Simulation summary

DFT (PBEsol) gives a (100)-oriented surface of Co5Ge2Si3 (space group #12) (17.9 Å film) a net spin moment of 0.1 Bohr magnetons per atom. DFT-LDA predicts that a (11-20)-oriented surface of CoCu (space group #187) (6.1 Å film) has a net spin moment of 0.8 Bohr magnetons per atom. DFT (PBE) predicts that a (11-20) film of manganese monoantimonide (MnSb) (about 8 Å thick, with Pt for the outermost Mn) has a net spin moment of 0.6 Bohr magnetons per atom. DFT (PBE) gives γ′-Fe4C a net spin moment of 1.6 Bohr magnetons per atom.